formula; symmetry; system; theory; remark; result
ordered W0.5Mo0.5; Cmmm; -2% biaxial strain parallel to (100); MACE-MPA-0 (machine-learned potential); -; "elastic strain energy 25.02 meV atom⁻¹; average in-plane stress (tensile positive) -12.93 GPa"
GaIn2Sb3; Imm2; uniaxially strained by -4.5% along [010]; r2SCAN; -; "elastic strain energy 15.66 meV atom⁻¹; applied uniaxial stress (σ > 0 for tension) -3.409 GPa"
orthorhombic BiF3; -; biaxially strained by +2% in the (001) plane, cell otherwise fixed; PET-OMAD-S+D3(BJ) (machine-learned potential); -; "elastic strain energy 6.876 meV atom⁻¹; average in-plane stress (tensile positive) 3.712 GPa"
LaGaAs; I-4m2; -3% biaxial strain in the (100) plane; PBEsol; doubtful; elastic strain energy 12.67 meV atom⁻¹